Relaxed structures from a DFT study of SiH3 adsorbed on Si-terminated tetragonal MoSi2(112) precovered with 6.5 I per nm²

They can include metastable forms and reference structures, such as a clean host or a free molecule. Learned potentials proposed many of the starting structures, and made any amorphous part.

A slab (H3I8Mo24Si61), relaxed in rev-vdW-DF2 with the first 48 atoms held:
96
Lattice="12.8556 0 0 -3.222 9.6417 0 0 0 25" pbc="T T F"
Si 3.178 3.18 6
Si 9.606 3.18 6
Si -0.039 6.394 6
Si 6.389 6.394 6
Si 3.172 9.608 6
Si 9.6 9.608 6
Si 5.609 2.397 6.673
Si 12.036 2.397 6.673
Si 2.392 5.611 6.673
Si 8.82 5.611 6.673
Si -0.825 8.825 6.673
Si 5.603 8.825 6.673
Mo 1.581 1.583 7.321
Mo 8.009 1.583 7.321
Mo 4.793 4.797 7.321
Mo 11.22 4.797 7.321
Mo 1.576 8.011 7.321
Mo 8.004 8.011 7.321
Si 3.982 0.769 7.968
Si 10.41 0.769 7.968
Si 0.765 3.983 7.968
Si 7.193 3.983 7.968
Si 3.977 7.197 7.968
Si 10.404 7.197 7.968
Si 3.196 3.199 8.641
Si 9.624 3.199 8.641
Si -0.02 6.413 8.641
Si 6.407 6.413 8.641
Si 3.191 9.627 8.641
Si 9.619 9.627 8.641
Mo 5.597 2.385 9.289
Mo 12.024 2.385 9.289
Mo 2.38 5.599 9.289
Mo 8.808 5.599 9.289
Mo -0.836 8.813 9.289
Mo 5.591 8.813 9.289
Si 1.57 1.571 9.937
Si 7.997 1.571 9.937
Si 4.781 4.785 9.937
Si 11.209 4.785 9.937
Si 1.564 7.999 9.937
Si 7.992 7.999 9.937
Si 4 0.787 10.609
Si 10.428 0.787 10.609
Si 0.784 4.001 10.609
Si 7.212 4.001 10.609
Si 3.995 7.215 10.609
Si 10.423 7.215 10.609
Mo -0.037 6.41 11.232
Mo 6.395 6.4 11.234
Mo 3.192 9.612 11.232
Mo 3.21 3.202 11.285
Mo 9.612 3.182 11.295
Mo 9.603 9.625 11.26
Si 5.608 2.375 11.931
Si 12.029 2.414 11.869
Si 2.417 5.593 11.867
Si -0.8 8.809 11.875
Si 5.546 8.883 11.861
Si 8.768 5.585 12.093
Si 1.583 1.565 12.607
Si 4.825 4.813 12.56
Si 8.136 7.955 12.587
Si 11.239 4.833 12.684
Si 1.561 7.993 12.72
Si 8.006 1.546 12.806
Mo 4.016 0.782 13.114
Mo 0.822 4.025 13.109
Mo 3.989 7.193 13.137
Mo 10.485 0.811 13.218
Mo 7.15 3.969 13.227
Mo -2.347 7.288 13.196
Si 9.798 3.138 13.831
Si -0.079 6.401 13.803
Si 3.174 9.472 13.838
Si -3.198 9.636 13.822
Si 2.986 2.959 13.992
Si 6.247 8.091 13.994
Si -0.486 2.355 14.46
Si 5.917 5.827 14.493
Si 2.191 5.945 14.454
Si -0.802 9.044 14.504
Si 5.951 2.097 14.611
Si 8.415 4.382 15.277
I 9.643 6.537 15.79
I 9.926 0.045 15.951
I 3.399 3.209 16.482
H 4.833 0.176 16.67
Si 5.981 1.118 16.81
I -0.528 2.722 16.929
I 1.642 6.535 16.862
H 7.208 0.286 17
I 5.686 6.091 17.03
I -1.252 9.187 17.008
I 8.54 3.415 17.555
H 5.78 1.975 18.013

A slab (H3I8Mo24Si61), relaxed in rev-vdW-DF2 with the first 48 atoms held:
96
Lattice="12.8556 0 0 -3.222 9.6417 0 0 0 25" pbc="T T F"
Si 3.178 3.18 6
Si 9.606 3.18 6
Si -0.039 6.394 6
Si 6.389 6.394 6
Si 3.172 9.608 6
Si 9.6 9.608 6
Si 5.609 2.397 6.673
Si 12.036 2.397 6.673
Si 2.392 5.611 6.673
Si 8.82 5.611 6.673
Si -0.825 8.825 6.673
Si 5.603 8.825 6.673
Mo 1.581 1.583 7.321
Mo 8.009 1.583 7.321
Mo 4.793 4.797 7.321
Mo 11.22 4.797 7.321
Mo 1.576 8.011 7.321
Mo 8.004 8.011 7.321
Si 3.982 0.769 7.968
Si 10.41 0.769 7.968
Si 0.765 3.983 7.968
Si 7.193 3.983 7.968
Si 3.977 7.197 7.968
Si 10.404 7.197 7.968
Si 3.196 3.199 8.641
Si 9.624 3.199 8.641
Si -0.02 6.413 8.641
Si 6.407 6.413 8.641
Si 3.191 9.627 8.641
Si 9.619 9.627 8.641
Mo 5.597 2.385 9.289
Mo 12.024 2.385 9.289
Mo 2.38 5.599 9.289
Mo 8.808 5.599 9.289
Mo -0.836 8.813 9.289
Mo 5.591 8.813 9.289
Si 1.57 1.571 9.937
Si 7.997 1.571 9.937
Si 4.781 4.785 9.937
Si 11.209 4.785 9.937
Si 1.564 7.999 9.937
Si 7.992 7.999 9.937
Si 4 0.787 10.609
Si 10.428 0.787 10.609
Si 0.784 4.001 10.609
Si 7.212 4.001 10.609
Si 3.995 7.215 10.609
Si 10.423 7.215 10.609
Mo 9.596 9.632 11.25
Mo 3.184 3.197 11.264
Mo 9.631 3.185 11.297
Mo -0.021 6.384 11.28
Mo 6.423 6.414 11.281
Mo 3.2 9.623 11.252
Si 5.633 2.399 11.857
Si 11.966 2.423 11.88
Si 2.375 5.594 11.87
Si -0.854 8.845 11.885
Si 5.603 8.829 11.871
Si 8.817 5.613 11.997
Si 1.734 1.533 12.572
Si -1.559 4.802 12.599
Si 8.062 8.051 12.632
Si 8.003 1.575 12.692
Si 4.77 4.778 12.745
Si 1.58 8.006 12.689
Mo 4.056 0.788 13.117
Mo -2.356 7.242 13.145
Mo 3.963 7.201 13.098
Mo 0.83 4.015 13.242
Mo 7.164 3.969 13.158
Mo 10.4 0.728 13.28
Si 6.263 6.535 13.764
Si 3.171 9.55 13.829
Si 3.249 3.112 13.853
Si 9.492 3.458 13.851
Si 0.028 6.357 13.858
Si -0.123 1.542 13.955
Si 5.755 2.27 14.47
Si 2.721 5.489 14.468
Si -0.398 8.664 14.462
Si 5.446 8.827 14.503
Si 9.308 8.919 14.564
Si 10.278 5.532 14.867
I 9.807 1.882 15.843
I 7.302 5.304 15.767
I 0.528 2.992 15.974
I -0.079 8.677 16.942
I 5.676 2.177 16.988
I 2.821 5.461 16.989
I 5.056 8.515 16.982
I 8.897 8.874 17.04
Si 10.888 5.308 17.186
H -0.516 5.543 17.408
H 10.505 3.966 17.712
H 10.086 6.329 17.914

A slab (H3I8Mo24Si61), relaxed in rev-vdW-DF2 with the first 48 atoms held:
96
Lattice="12.8556 0 0 -3.222 9.6417 0 0 0 25" pbc="T T F"
Si 3.178 3.18 6
Si 9.606 3.18 6
Si -0.039 6.394 6
Si 6.389 6.394 6
Si 3.172 9.608 6
Si 9.6 9.608 6
Si 5.609 2.397 6.673
Si 12.036 2.397 6.673
Si 2.392 5.611 6.673
Si 8.82 5.611 6.673
Si -0.825 8.825 6.673
Si 5.603 8.825 6.673
Mo 1.581 1.583 7.321
Mo 8.009 1.583 7.321
Mo 4.793 4.797 7.321
Mo 11.22 4.797 7.321
Mo 1.576 8.011 7.321
Mo 8.004 8.011 7.321
Si 3.982 0.769 7.968
Si 10.41 0.769 7.968
Si 0.765 3.983 7.968
Si 7.193 3.983 7.968
Si 3.977 7.197 7.968
Si 10.404 7.197 7.968
Si 3.196 3.199 8.641
Si 9.624 3.199 8.641
Si -0.02 6.413 8.641
Si 6.407 6.413 8.641
Si 3.191 9.627 8.641
Si 9.619 9.627 8.641
Mo 5.597 2.385 9.289
Mo 12.024 2.385 9.289
Mo 2.38 5.599 9.289
Mo 8.808 5.599 9.289
Mo -0.836 8.813 9.289
Mo 5.591 8.813 9.289
Si 1.57 1.571 9.937
Si 7.997 1.571 9.937
Si 4.781 4.785 9.937
Si 11.209 4.785 9.937
Si 1.564 7.999 9.937
Si 7.992 7.999 9.937
Si 4 0.787 10.609
Si 10.428 0.787 10.609
Si 0.784 4.001 10.609
Si 7.212 4.001 10.609
Si 3.995 7.215 10.609
Si 10.423 7.215 10.609
Mo -0.033 6.384 11.243
Mo 6.407 6.427 11.248
Mo 9.591 9.631 11.25
Mo 3.187 3.173 11.264
Mo 9.648 3.174 11.311
Mo 3.18 9.627 11.274
Si 5.622 2.385 11.868
Si 11.992 2.439 11.882
Si 2.34 5.606 11.902
Si 8.819 5.62 11.865
Si -0.917 8.831 11.866
Si 5.614 8.828 11.872
Si 1.762 1.528 12.566
Si 1.671 7.959 12.633
Si 8.03 8.038 12.639
Si -1.559 4.819 12.67
Si 4.814 4.804 12.689
Si 8.034 1.587 12.765
Mo 7.2 4.021 13.08
Mo 4.027 7.21 13.103
Mo 4.083 0.822 13.246
Mo 10.405 7.179 13.165
Mo 10.438 0.73 13.327
Mo 0.863 4.019 13.27
Si 3.299 3.167 13.82
Si 9.528 3.445 13.82
Si 6.385 6.376 13.816
Si 3.242 9.572 13.854
Si -0.083 1.603 13.977
Si -0.259 8.184 14.051
Si 5.91 2.367 14.484
Si 2.838 5.483 14.475
Si 8.639 5.782 14.514
Si -0.342 5.926 14.486
Si 5.592 8.694 14.493
Si 9.406 8.996 14.552
H 10.432 0.707 15.18
Si 9.879 2.158 15.668
I 3.406 0.078 15.983
I 0.763 2.952 15.988
H 8.521 1.91 16.211
H 10.872 2.535 16.697
I 5.78 2.435 17.011
I 8.266 5.362 16.969
I 3.095 5.518 16.965
I -0.865 6.035 16.961
I 5.36 8.65 16.998
I 9.245 9.085 17.082

A slab (H3I8Mo24Si61), relaxed in rev-vdW-DF2 with the first 48 atoms held:
96
Lattice="12.8556 0 0 -3.222 9.6417 0 0 0 25" pbc="T T F"
Si 3.178 3.18 6
Si 9.606 3.18 6
Si -0.039 6.394 6
Si 6.389 6.394 6
Si 3.172 9.608 6
Si 9.6 9.608 6
Si 5.609 2.397 6.673
Si 12.036 2.397 6.673
Si 2.392 5.611 6.673
Si 8.82 5.611 6.673
Si -0.825 8.825 6.673
Si 5.603 8.825 6.673
Mo 1.581 1.583 7.321
Mo 8.009 1.583 7.321
Mo 4.793 4.797 7.321
Mo 11.22 4.797 7.321
Mo 1.576 8.011 7.321
Mo 8.004 8.011 7.321
Si 3.982 0.769 7.968
Si 10.41 0.769 7.968
Si 0.765 3.983 7.968
Si 7.193 3.983 7.968
Si 3.977 7.197 7.968
Si 10.404 7.197 7.968
Si 3.196 3.199 8.641
Si 9.624 3.199 8.641
Si -0.02 6.413 8.641
Si 6.407 6.413 8.641
Si 3.191 9.627 8.641
Si 9.619 9.627 8.641
Mo 5.597 2.385 9.289
Mo 12.024 2.385 9.289
Mo 2.38 5.599 9.289
Mo 8.808 5.599 9.289
Mo -0.836 8.813 9.289
Mo 5.591 8.813 9.289
Si 1.57 1.571 9.937
Si 7.997 1.571 9.937
Si 4.781 4.785 9.937
Si 11.209 4.785 9.937
Si 1.564 7.999 9.937
Si 7.992 7.999 9.937
Si 4 0.787 10.609
Si 10.428 0.787 10.609
Si 0.784 4.001 10.609
Si 7.212 4.001 10.609
Si 3.995 7.215 10.609
Si 10.423 7.215 10.609
Mo -0.043 6.415 11.245
Mo 3.194 3.172 11.277
Mo 9.646 3.201 11.285
Mo 6.416 6.411 11.25
Mo 3.179 9.625 11.26
Mo 9.627 9.615 11.301
Si 5.592 2.376 11.895
Si 2.366 5.627 11.882
Si 8.818 5.616 11.871
Si -0.894 8.85 11.88
Si 5.624 8.827 11.855
Si 12.034 2.398 12.001
Si 1.673 1.583 12.606
Si -1.576 4.844 12.625
Si 1.733 7.955 12.562
Si 7.975 1.572 12.745
Si 4.792 4.786 12.693
Si 7.993 8 12.696
Mo 7.176 3.993 13.089
Mo 4.05 7.218 13.116
Mo 10.376 0.749 13.154
Mo 4.053 0.797 13.242
Mo 0.856 4.036 13.153
Mo 10.398 7.16 13.287
Si 9.46 3.349 13.76
Si 6.374 6.332 13.828
Si 12.694 0.195 13.859
Si 3.249 3.134 13.864
Si -0.113 7.974 13.948
Si 3.235 9.539 13.852
Si 5.979 2.239 14.535
Si 2.817 5.443 14.461
Si 8.632 5.651 14.496
Si 5.738 8.7 14.468
Si -0.35 5.716 14.568
Si 0.476 2.323 14.802
I 10.467 2.117 15.735
I 9.873 8.333 15.879
I 0.617 9.382 15.98
Si 6.25 2.205 16.915
I 3.16 5.568 16.931
I 8.194 5.348 16.974
I -0.757 5.59 17.041
I 5.682 8.649 16.994
I 1.193 2.124 17.199
H 7.712 2.339 17.151
H 5.498 3.363 17.483
H 5.818 0.964 17.623

A slab (H3I8Mo24Si61), relaxed in rev-vdW-DF2 with the first 48 atoms held:
96
Lattice="12.8556 0 0 -3.222 9.6417 0 0 0 25" pbc="T T F"
Si 3.178 3.18 6
Si 9.606 3.18 6
Si -0.039 6.394 6
Si 6.389 6.394 6
Si 3.172 9.608 6
Si 9.6 9.608 6
Si 5.609 2.397 6.673
Si 12.036 2.397 6.673
Si 2.392 5.611 6.673
Si 8.82 5.611 6.673
Si -0.825 8.825 6.673
Si 5.603 8.825 6.673
Mo 1.581 1.583 7.321
Mo 8.009 1.583 7.321
Mo 4.793 4.797 7.321
Mo 11.22 4.797 7.321
Mo 1.576 8.011 7.321
Mo 8.004 8.011 7.321
Si 3.982 0.769 7.968
Si 10.41 0.769 7.968
Si 0.765 3.983 7.968
Si 7.193 3.983 7.968
Si 3.977 7.197 7.968
Si 10.404 7.197 7.968
Si 3.196 3.199 8.641
Si 9.624 3.199 8.641
Si -0.02 6.413 8.641
Si 6.407 6.413 8.641
Si 3.191 9.627 8.641
Si 9.619 9.627 8.641
Mo 5.597 2.385 9.289
Mo 12.024 2.385 9.289
Mo 2.38 5.599 9.289
Mo 8.808 5.599 9.289
Mo -0.836 8.813 9.289
Mo 5.591 8.813 9.289
Si 1.57 1.571 9.937
Si 7.997 1.571 9.937
Si 4.781 4.785 9.937
Si 11.209 4.785 9.937
Si 1.564 7.999 9.937
Si 7.992 7.999 9.937
Si 4 0.787 10.609
Si 10.428 0.787 10.609
Si 0.784 4.001 10.609
Si 7.212 4.001 10.609
Si 3.995 7.215 10.609
Si 10.423 7.215 10.609
Mo 6.418 6.411 11.243
Mo 3.17 3.175 11.285
Mo 9.638 3.208 11.252
Mo -0.034 6.399 11.264
Mo 3.17 9.623 11.253
Mo 9.621 9.605 11.27
Si 5.628 8.828 11.841
Si -0.792 2.398 11.878
Si 5.588 2.393 11.866
Si 2.347 5.594 11.904
Si 8.825 5.617 11.866
Si -0.897 8.866 11.872
Si -1.606 4.835 12.625
Si 1.74 7.955 12.571
Si 8.002 1.573 12.706
Si 4.817 4.807 12.698
Si 7.999 7.998 12.732
Si 1.635 1.569 12.759
Mo 10.399 0.806 13.085
Mo 7.216 4.002 13.099
Mo 4.068 7.237 13.103
Mo 4.075 0.805 13.242
Mo 0.81 3.978 13.334
Mo 10.422 7.15 13.279
Si 12.702 0.236 13.808
Si 9.543 3.182 13.806
Si 6.406 6.371 13.837
Si 3.264 9.563 13.841
Si 3.31 3.147 13.961
Si -0.106 8.085 13.98
Si 2.851 5.524 14.447
Si 5.946 2.322 14.453
Si 11.74 2.586 14.501
Si 8.769 5.537 14.491
Si 5.743 8.825 14.456
Si -0.364 5.858 14.586
Si 1.396 2.937 15.623
H 3.038 2.878 15.63
I 9.876 8.432 15.82
H 1.272 1.486 15.91
I 0.585 9.54 15.997
H 1.248 3.758 16.848
I 3.392 5.749 16.882
I 11.328 2.247 16.984
I 6.058 2.389 16.968
I 8.419 5.391 16.983
I 5.708 8.838 16.959
I -0.564 5.985 17.111

A slab (I8Mo24Si60), relaxed in rev-vdW-DF2 with the first 48 atoms held:
92
Lattice="12.8556 0 0 -3.222 9.6417 0 0 0 25" pbc="T T F"
Si 3.178 3.18 6
Si 9.606 3.18 6
Si -0.039 6.394 6
Si 6.389 6.394 6
Si 3.172 9.608 6
Si 9.6 9.608 6
Si 5.609 2.397 6.673
Si 12.036 2.397 6.673
Si 2.392 5.611 6.673
Si 8.82 5.611 6.673
Si -0.825 8.825 6.673
Si 5.603 8.825 6.673
Mo 1.581 1.583 7.321
Mo 8.009 1.583 7.321
Mo 4.793 4.797 7.321
Mo 11.22 4.797 7.321
Mo 1.576 8.011 7.321
Mo 8.004 8.011 7.321
Si 3.982 0.769 7.968
Si 10.41 0.769 7.968
Si 0.765 3.983 7.968
Si 7.193 3.983 7.968
Si 3.977 7.197 7.968
Si 10.404 7.197 7.968
Si 3.196 3.199 8.641
Si 9.624 3.199 8.641
Si -0.02 6.413 8.641
Si 6.407 6.413 8.641
Si 3.191 9.627 8.641
Si 9.619 9.627 8.641
Mo 5.597 2.385 9.289
Mo 12.024 2.385 9.289
Mo 2.38 5.599 9.289
Mo 8.808 5.599 9.289
Mo -0.836 8.813 9.289
Mo 5.591 8.813 9.289
Si 1.57 1.571 9.937
Si 7.997 1.571 9.937
Si 4.781 4.785 9.937
Si 11.209 4.785 9.937
Si 1.564 7.999 9.937
Si 7.992 7.999 9.937
Si 4 0.787 10.609
Si 10.428 0.787 10.609
Si 0.784 4.001 10.609
Si 7.212 4.001 10.609
Si 3.995 7.215 10.609
Si 10.423 7.215 10.609
Mo -0.036 6.415 11.247
Mo 6.418 6.41 11.244
Mo 3.193 3.175 11.254
Mo 9.636 3.204 11.257
Mo 3.172 9.619 11.258
Mo 9.623 9.607 11.282
Si -0.801 2.408 11.879
Si 5.599 2.394 11.866
Si 2.363 5.61 11.896
Si 8.82 5.613 11.873
Si 5.623 8.82 11.855
Si -0.889 8.868 11.874
Si -1.599 4.836 12.606
Si 1.729 7.954 12.592
Si 8.015 1.568 12.731
Si 4.811 4.782 12.73
Si 8.005 7.989 12.723
Si 1.611 1.598 12.762
Mo 10.413 0.796 13.099
Mo 7.227 3.99 13.102
Mo 4.058 7.211 13.126
Mo 4.059 0.83 13.235
Mo 0.798 4.014 13.177
Mo 10.425 7.143 13.276
Si 12.713 0.209 13.826
Si 3.227 3.144 13.818
Si 9.632 3.136 13.827
Si 6.43 6.343 13.835
Si 3.262 9.536 13.844
Si -0.132 8.111 13.999
Si 5.997 2.27 14.455
Si 11.986 2.519 14.528
Si 2.809 5.423 14.489
Si 8.886 5.415 14.489
Si -0.301 5.841 14.54
Si 5.809 8.744 14.464
I 9.817 8.354 15.816
I 3.561 0.081 15.973
I 3.33 5.212 16.929
I 11.976 2.139 17.011
I 6.222 2.204 16.957
I 8.548 5.246 16.983
I 5.78 8.709 16.961
I -0.469 5.936 17.05
